Computed values

* Mg3SnSTeSe2 (space group Cm, No. 8): LDA (VWN) (remark: doubtful: it includes the strain energy of another functional's geometry) energy relative to the composition-weighted average of Mg3SnSSe3 and Mg3SnSTe3 in their Cm forms 14.08 meV/atom